formula	space group	theory	magnetization M [μB per atom]
Hf2VN3	I4/mmm	TPSS	0.25